| Compound | Symmetry | Functional | Result |
|---|---|---|---|
| Au1 Bi1 F6 | Fm-3m, cubic | PBEsol | ρ 5.363 g cm⁻³; average nearest-neighbor distance 2.134 Å; cell parameter a 8.636 Å; average Bi-site bond length (6 nearest neighbors) 2.192 Å |
| Ba1 Cd1 Na1 Sb1 | P4/nmm, tetragonal | r²SCAN | ρ 4.913 g cm⁻³; average nearest-neighbor distance 3.448 Å |
| Ga1 In3 N4 | C2/m, monoclinic | r²SCAN | ρ 8.209 g cm⁻³; average nearest-neighbor distance 2.231 Å; cell parameter a 10.70 Å; b 3.224 Å; c lattice constant 5.599 Å; conventional unit cell angle β 100.1 deg |
| Co4 Pd1 | I4/m, tetragonal | PBEsol | ρ 10.04 g cm⁻³; average nearest-neighbor distance 2.430 Å; cell parameter a 5.627 Å; c lattice constant 3.576 Å; average Pd-site bond length (12 nearest neighbors) 2.540 Å |
| BaSrCu2Se2F2 | P4mm | PBEsol | ρ 6.104 g cm⁻³; average nearest-neighbor distance 2.497 Å; cell parameter a 4.095 Å; c lattice constant 8.892 Å; average Sr-site bond length (4 nearest neighbors) 2.467 Å |
| C7H5Bi | Pc, monoclinic | HSE06+D3 | ρ 3.084 g cm⁻³; average nearest-neighbor distance 1.198 Å; cell parameter a 3.613 Å; b 6.159 Å; c lattice constant 14.46 Å; average Bi-site bond length (2 nearest neighbors) 2.229 Å |
| Au2 Mg1 Se4 Si1 | I-42m, tetragonal | PBEsol | ρ 6.453 g cm⁻³; average nearest-neighbor distance 2.417 Å; cell parameter a 5.845 Å; c lattice constant 11.48 Å; average Au-site bond length (4 nearest neighbors) 2.576 Å |
| In4 Pd3 | C2/m, monoclinic | PBEsol | ρ 8.940 g cm⁻³; average nearest-neighbor distance 2.709 Å; cell parameter a 7.151 Å; b 4.175 Å; c lattice constant 9.979 Å; conventional unit cell angle β 103.9 deg |
| Al6 Ir1 Ni4 Rh1 | I4mm, tetragonal | r²SCAN | ρ 7.737 g cm⁻³; average nearest-neighbor distance 2.496 Å; cell parameter a 4.069 Å; c lattice constant 17.93 Å; average Rh-site bond length (8 nearest neighbors) 2.539 Å |
| Ag2 Al1 Br6 Na1 | Fm-3m, cubic | HSE06 | ρ 4.268 g cm⁻³; average nearest-neighbor distance 2.750 Å; cell parameter a 10.51 Å; average distance from the Br site to the atoms in its nearest-neighbour shell 2.469 Å |
| Cs2 Fe1 I6 Na1 | P-3m1, trigonal | r²SCAN | ρ 4.237 g cm⁻³; average nearest-neighbor distance 3.095 Å; cell parameter a 8.242 Å; c lattice constant 7.369 Å; average Fe-site bond length (6 nearest neighbors) 2.819 Å |
| HfNbSe3Te | Pm | r2SCAN+rVV10 | ρ 7.123 g cm⁻³; average nearest-neighbor distance 2.655 Å; cell parameter a 6.349 Å; b 3.656 Å; c lattice constant 12.78 Å; conventional unit cell angle β 90.14 deg |